Calculated properties

We ran r²SCAN+rVV10 on the band of the O-H stretch of hydrogen-bonded OH bonded to Si (one mode per cell) at the reacting site after the step O-H* + Hf(OEt)4 → O-Hf(OEt)3* + EtOH on (101) surface of α-cristobalite SiO2 with 4.9 Q³ silanols/nm² (simulation cell of 1.6 nm²) (remark: not checked against measurements; the product may have lower forms) and found that its infrared intensity (per cell, field normal to the surface) is 250 km/mol.